DFT results

orthorhombic Y2MgO4 in #74
functional: DFT-HSE06
lowest zone-center optical phonon frequency (negative if imaginary): 103.3 1/cm

orthorhombic ordered Ba0.5Sr0.5In0.5Ga0.5Al in #44
functional: PET-OMat-S (machine-learned potential)
transverse sound velocity v_t of the polycrystalline aggregate: 2.017 km/s
Debye temperature from elastic constants: 217.1 K